Q: What does PBEsol on r2SCAN+rVV10 geometries give for a free-standing (010) film of 8 cation layers cut from antipolar orthorhombic (Pbca) HfO2 (indexed on a 10.0 × 5.2 × 5.0 Å cell, bare) (remark: not checked against measurements)?
A: The surface formation energy (mean of both faces) is 1.81 J/m^2, the energy with respect to the bulk monoclinic (P21/c) phase is 398.0 meV per cation, the ΔE_bulk of the parent phase relative to the m-phase (P21/c) is 42.3 meV per cation and the absolute value of the vacuum-level discontinuity across the film is 0.00 eV.

Task: estimate the HSE06-D3(BJ)//r2SCAN+rVV10 result for trichloro(cyclopentadienyl)hafnium adsorbed on non-crystalline Si3N4 with 4.3 surface NH2 and 4.3 surface NH per square nanometer (1.16 nm² cell) (remark: not checked against measurements; one patch of a glass that a learned potential made; the slab has a lower form).
Answer: adsorption energy of the intact molecule, negative when bound -1.71 eV

Q: What does HSE06 hybrid DFT give for a V_N center in h-boron nitride (P6_3/mmc) (at the measured lattice, charge 0, spin 1/2, about Cs symmetry, nucleus: N with 3 B at 1.44 to 1.45 Å, 4.38 Å from the atom with the most spin, mean of 2 alike)?
A: The ¹⁴N HFC principal value Aii (lowest in magnitude) is 1.15 MHz, the intermediate-magnitude principal value of the ¹⁴N hyperfine tensor is 1.16 MHz, the largest-magnitude principal value of the ¹⁴N hyperfine tensor is 2.43 MHz and the core-polarization contribution to the ¹⁴N isotropic hyperfine coupling constant is -0.32 MHz.

Task: estimate the r2SCAN meta-GGA result for an O_i center in bixbyite indium oxide (net spin 0 μB at charge +2 and 1 μB at charge +1, in a metastable form at charge +2) (remark: one vibration describes it poorly; one charge would lose its carrier to a band; the host also self-traps holes; such barriers missed their lab check, and real ones can be far lower).
Answer: classical hole-capture energy barrier from the crossing of the configuration-coordinate curves, initial charge +1 0.83 eV

Q: What does transition-state theory with Eckart tunneling on PBE0-D3(BJ)//ωB97X-D3(BJ) give for the vapor-phase conversion of Co(CO)3 into Co(C2H5)I(CO)3 via CH3CH2I oxidative addition (remark: the same calculation in ωB97M-V missed its lab check on rates; may be far slower at low pressure; backside and radical paths weren't searched)?
A: The log10(k∞/cm³ molecule⁻¹ s⁻¹) at 100 °C is -22.3, the log10(k∞/cm³ molecule⁻¹ s⁻¹) at 200 °C is -20.7, the log10(k∞/cm³ molecule⁻¹ s⁻¹) at 300 °C is -19.6 and the log10(k∞/cm³ molecule⁻¹ s⁻¹) at 400 °C is -18.8.

Q: What does rev-vdW-DF2 give for Zn in place of one Si atom 4.6 Å below the Si-terminated NiSi2(111) surface (remark: this method missed its lab check on pure metals)?
A: The reaction energy ΔE for host + Zn(s) → Zn-substituted host + Si(s) is -0.30 eV.

Q: What does transition-state theory with Eckart tunneling on ωB97M-V//ωB97X-D3(BJ) give for the gas-phase oxidative addition IrCp(CO) + CH3OH → IrH(CH3O)Cp(CO) (remark: this method missed its lab check on rates; needs a change of spin, so may be far slower; overstated, as the saddle lies below the reactants; may be far slower at low pressure; a path in another spin may be far faster; strong spin-orbit coupling is left out)?
A: The common logarithm of the limiting high-pressure reaction probability per collision via the singlet route at 100 °C is -1.5, the common logarithm of the limiting high-pressure reaction probability per collision via the singlet route at 200 °C is -2.5, the common logarithm of the limiting high-pressure reaction probability per collision via the singlet route at 300 °C is -3.1 and the common logarithm of the limiting high-pressure reaction probability per collision via the singlet route at 400 °C is -3.5.

Q: What does HSE06 on r2SCAN geometries give for an In atom (bonded to 5 O; 2.90 Å from the defect) at interstitial H (charge -1; as a hydroxyl; nearest metals Ga at 2.6 Å, Ga at 2.7 Å, Zn at 2.8 Å, In at 2.9 Å and In at 3.0 Å) in low-density non-crystalline InGaZnO4 (mass density 5.53 g/cm³) (remark: such values missed their lab check, which had only other elements; a learned potential made the glass; metals trap two of the electrons, and in HSE06 such forms are almost never as stable as charge +1; includes a lasting rearrangement of the glass)?
A: The ¹¹⁵In nuclear quadrupole coupling constant (C_Q) is 206 MHz.

Task: estimate the DFT-LDA result for AlN, layered hexagonal, buckling suppressed by constraint, Sc dopant on 37.5% of cation sites (stress-free, one quasi-random Al30Sc18N48 cell).
Answer: a-axis lattice parameter 3.426 Å and unit-cell dimension along the c axis 4.238 Å

Task: estimate the transition-state theory on r2SCAN+rVV10 result for the reaction SiH2Cl2(g) → SiH2Cl* + Cl* (dissociative adsorption; the two halves go to the two atoms of one dimer) at whichever two nearby dimer atoms give the lowest path (bare Si and bare Si) on clean Si(001)-(2×1) (2.36 nm² cell) (remark: this method missed its lab check on barriers).
Answer: log10 of the reaction rate per free site in s⁻¹ from the gas at 1 Torr and 400 °C 3.4, log10 of the reaction rate per free site in s⁻¹ from the gas at 1 Torr and 600 °C 2.9, log10 of the reaction rate per free site in s⁻¹ from the gas at 1 Torr and 800 °C 2.6, log10 of the reaction rate per free site in s⁻¹ from the gas at 1 Torr and 1000 °C 2.5, log10 k (s⁻¹) for barrier crossing from the adsorbed state, 400 °C 11.5 and log10 k (s⁻¹) for barrier crossing from the adsorbed state, 600 °C 11.6

Q: What does PBE0-D3(BJ)//ωB97X-D3(BJ) give for the complex of NbHBr4 with AlH2Br formed when NbBr5 and AlH3 exchange ligands in the gas phase (singlet) (remark: not checked against measurements)?
A: The enthalpy minus the summed enthalpies of the isolated reactants, all at 298 K is -183.4 kJ/mol.

Q: What does r2SCAN+rVV10 give for the (100) surface of cubic (fluorite, Fm-3m) CeO2 (with water at a chemical potential of -1.5 eV from a free molecule's energy at 0 K, lowest termination found) (remark: this method missed its lab check)?
A: The surface energy is 1.63 J/m².